Computed values

| Crystal | Space group | Method | Result |
|---|---|---|---|
| LaAlGeO₅ | C2/c, #15 | r2SCAN | 5d-projected electron count per La site in the occupied bands 1.1; VBM-referenced center of mass of the occupied La 5d partial DOS -2.94 eV; 4f-projected electron count per La site in the occupied bands 0.2; VBM-referenced center of mass of the occupied La 4f partial DOS -1.92 eV; 3p-projected electron count per Al site in the occupied bands 0.7; VBM-referenced center of mass of the occupied Al 3p partial DOS -3.79 eV |
| V₅Ru₄Rh | P4/mmm, #123 | r2SCAN | 3d-projected electron count per V site in the occupied bands 3.8; V 3d-band center vs. EF (occupied states) -2.60 eV; 4d-projected electron count per Ru site in the occupied bands 7.3; Ru 4d-band center vs. EF (occupied states) -3.57 eV; 4d-projected electron count per Rh site in the occupied bands 8.3; Rh 4d-band center vs. EF (occupied states) -3.57 eV |
| Cs₂Y₂NpSe₆ | C2/m, #12 | r2SCAN+rVV10 | 5p-projected electron count per Cs site in the occupied bands 6.0; VBM-referenced center of mass of the occupied Cs 5p partial DOS -8.06 eV; 4d-projected electron count per Y site in the occupied bands 1.7; 6d-projected electron count per Np site in the occupied bands 2.3; 5f-projected electron count per Np site in the occupied bands 3.9; VBM-referenced center of mass of the occupied Np 5f partial DOS -0.48 eV |
| SrAgAlSn₂ | I-4m2, #119 | r2SCAN | 4d-projected electron count per Ag site in the occupied bands 9.8; Ag 4d-band center vs. EF (occupied states) -5.45 eV; 3p-projected electron count per Al site in the occupied bands 2.2; Al 3p-band center vs. EF (occupied states) -4.15 eV; 5s-projected electron count per Sn site in the occupied bands 1.4; Sn 5s-band center vs. EF (occupied states) -8.19 eV |
| YbPdF₆ | R-3, #148 | r2SCAN | 5d-projected electron count per Yb site in the occupied bands 0.9; VBM-referenced center of mass of the occupied Yb 5d partial DOS -4.45 eV; 4f-projected electron count per Yb site in the occupied bands 13.1; VBM-referenced center of mass of the occupied Yb 4f partial DOS -1.59 eV; 4d-projected electron count per Pd site in the occupied bands 7.9; VBM-referenced center of mass of the occupied Pd 4d partial DOS -3.33 eV |
| Sc4Ir2PtZn | R-3m | r2SCAN | 3d-projected electron count per Zn site in the occupied bands 9.9; Zn 3d-band center vs. EF (occupied states) -7.67 eV |
| Sb₂O₂(SO₄) | P2₁2₁2, #18 | r2SCAN+rVV10 | 2p-projected electron count per O site in the occupied bands 4.9; VBM-referenced center of mass of the occupied O 2p partial DOS -3.30 eV |
| Sc₈Fe₂Ga | C2/m, #12 | r2SCAN | 4p-projected electron count per Ga site in the occupied bands 3.1; Ga 4p-band center vs. EF (occupied states) -1.84 eV |
| YTiGe | I4/mmm | r2SCAN | 4d-projected electron count per Y site in the occupied bands 2.1; Y 4d-band center vs. EF (occupied states) -1.82 eV; 3d-projected electron count per Ti site in the occupied bands 2.8; Ti 3d-band center vs. EF (occupied states) -1.47 eV; 4s-projected electron count per Ge site in the occupied bands 1.4; Ge 4s-band center vs. EF (occupied states) -8.61 eV |
| C₁₉H₁₁NO₃ | P-1, #2 | r2SCAN+rVV10 | 2p-projected electron count per C site in the occupied bands 2.7; VBM-referenced center of mass of the occupied C 2p partial DOS -5.16 eV; 1s-projected electron count per H site in the occupied bands 0.7; VBM-referenced center of mass of the occupied H 1s partial DOS -6.05 eV; 2p-projected electron count per O site in the occupied bands 4.6; VBM-referenced center of mass of the occupied O 2p partial DOS -4.20 eV |
| Ni₃ZnSi₂ | P6/mmm, #191 | r2SCAN | 3d-projected electron count per Ni site in the occupied bands 8.9; Ni 3d-band center vs. EF (occupied states) -2.56 eV; 3d-projected electron count per Zn site in the occupied bands 10; Zn 3d-band center vs. EF (occupied states) -7.10 eV; 3p-projected electron count per Si site in the occupied bands 3.0; Si 3p-band center vs. EF (occupied states) -4.41 eV |
| PdPtCuAl | F-43m | r2SCAN | 3p-projected electron count per Al site in the occupied bands 2.3; Al 3p-band center vs. EF (occupied states) -4.47 eV |
| C20H26N4O6S2 | P-1 | r2SCAN+rVV10 | 2p-projected electron count per C site in the occupied bands 2.8; VBM-referenced center of mass of the occupied C 2p partial DOS -5.14 eV; 1s-projected electron count per H site in the occupied bands 0.6; VBM-referenced center of mass of the occupied H 1s partial DOS -6.01 eV; 2p-projected electron count per O site in the occupied bands 4.7; VBM-referenced center of mass of the occupied O 2p partial DOS -3.78 eV |
| Tl₂AgF₆ | P4₂/mnm, #136 | r2SCAN | 6s-projected electron count per Tl site in the occupied bands 1.0; Tl 6s-band center vs. EF (occupied states) -5.60 eV; 6p-projected electron count per Tl site in the occupied bands 0.5; Tl 6p-band center vs. EF (occupied states) -5.52 eV; 4d-projected electron count per Ag site in the occupied bands 9.9; Ag 4d-band center vs. EF (occupied states) -1.86 eV |
| LaZrRh | P4/nmm, #129 | r2SCAN | 5d-projected electron count per La site in the occupied bands 2.3; La 5d-band center vs. EF (occupied states) -1.58 eV; 4f-projected electron count per La site in the occupied bands 0.1; La 4f-band center vs. EF (occupied states) -1.78 eV; 4d-projected electron count per Zr site in the occupied bands 2.9; Zr 4d-band center vs. EF (occupied states) -2.13 eV |
| In₂VF₆ | P2₁/c, #14 | r2SCAN+U | 2p-projected electron count per F site in the occupied bands 5.6; VBM-referenced center of mass of the occupied F 2p partial DOS -5.99 eV |